{"compound": "Rh3PdBe3", "space_group": "I4mm", "system": "(001) surface", "method": "RPBE", "adsorption energy of N by RPBE [eV]": -0.58, "adsorption energy of O by RPBE [eV]": 0.51, "adsorption energy of N less that of O by RPBE [eV]": -1.09}
{"compound": "(010) C3Ca3P2Sr2 surface", "space_group": "Pnma", "method": "RPBE", "adsorption energy of N by RPBE [eV]": 0.62}